formula, system, method, remark, quadrupole coupling C_Q of ¹⁷O [MHz]
amorphous indium gallium zinc oxide with an atomic ratio of In:Ga:Zn = 1:1:2, "O atom (bonded to 2 In and 2 Ga; to 1 In and 2 Ga without the defect; 3.05 Å from the defect) at an O vacancy (charge +2; the missing O was bonded to 1 In and 2 Zn; nearest metals Zn at 2.0 Å, Zn at 2.4 Å, In at 2.7 Å, Ga at 3.1 Å and Ga at 3.5 Å)", HSE06 on r²SCAN geometries, such values missed their lab check; a learned potential made the glass, -3.78